DFT results

Crystal & Symmetry & Method & Vibrational free energy (50 K) [meV/atom] & Vibrational free energy (100 K) [meV/atom] & Vibrational free energy (200 K) [meV/atom] & Vibrational free energy (298 K) [meV/atom] & Vibrational free energy (600 K) [meV/atom] & Vibrational free energy (1000 K) [meV/atom] \\
\hline
CsFeF3 & C2/c & r2SCAN+U & 37 & 33 & 16 & -12 & -138 & -363 \\
γ0-Li$_2$MgSiO$_4$ & - & r2SCAN & 87 & 87 & 82 & 71 & 6 & -133 \\
VO$_3$ & C2/m & r2SCAN+rVV10 & 77 & 74 & 63 & 45 & -46 & -219 \\
Cs$_2$NaMoBr$_6$ & Fm$\bar{3}$m & r2SCAN+U+rVV10 & 16 & 7 & -27 & -72 & -255 & -557 \\
CuMgVO$_4$ & Cmcm & r2SCAN & 67 & 66 & 56 & 38 & -52 & -225 \\
CrBON & Pmc21 & r2SCAN & 101 & 101 & 97 & 88 & 32 & -92 \\
Ga$_2$O(PO$_4$) & P$\bar{1}$ & r2SCAN & 86 & 84 & 77 & 63 & -11 & -162 \\
ScWF$_6$ & R$\bar{3}$ & r2SCAN+U & 51 & 48 & 35 & 13 & -95 & -294 \\
FeAlTiO5 & Cmc21 & r2SCAN+U & 77 & 76 & 70 & 58 & -15 & -164 \\
K$_6$O$_2$IBr & P4/mmm & r2SCAN+rVV10 & 23 & 16 & -12 & -51 & -213 & -489 \\
In$_3$TeSe$_3$ & R$\bar{3}$ & r2SCAN+rVV10 & 20 & 13 & -16 & -55 & -222 & -503 \\
BaSrAg$_2$Se$_2$F$_2$ & P4mm & r2SCAN & 24 & 18 & -8 & -44 & -200 & -466 \\
Mg$_3$V$_2$O$_8$ & Cmce & r2SCAN & 78 & 78 & 72 & 59 & -14 & -164 \\
GeTeSe & P2$_1$/m & r2SCAN+rVV10 & 21 & 14 & -13 & -52 & -216 & -492 \\
CaO$_2$ & Pna2$_1$ & r2SCAN & 62 & 61 & 53 & 36 & -52 & -224 \\
YB6 & Pm-3m & r2SCAN & 113 & 111 & 103 & 91 & 27 & -106 \\